{"compound": "orthorhombic Ni3Co2", "space_group": "Cmmm", "method": "PBEsol", "V/N [Å^3/atom]": 10.6}
{"compound": "trigonal K2NaTa3O9", "space_group": "P-3m1", "system": "-2.4% (0001) biaxial strain, out-of-plane dimension fixed", "method": "HSE06", "computed minimum vertical band gap [eV]": 3.938, "strain-induced change in total energy [meV atom⁻¹]": 24.47, "avg. in-plane stress (+ = tension) [GPa]": -13.32}
{"compound": "rhombohedral Na2ZrSeO6", "space_group": "R-3", "system": "-2% (0001) biaxial strain", "method": "HSE06", "a-axis lattice constant [Å]": 5.264, "lattice parameter c [Å]": 13.39, "density [g/cm3]": 4.840, "⟨d_NN⟩ [Å]": 1.909, "d_min(Zr–first shell) [Å]": 2.051, "longest Zr–X distance (X = first-shell neighbor) [Å]": 2.051}
{"compound": "tetragonal Ni8Ge", "space_group": "I4/mmm", "method": "PBEsol", "magnetic moment [μB/atom]": 0.28}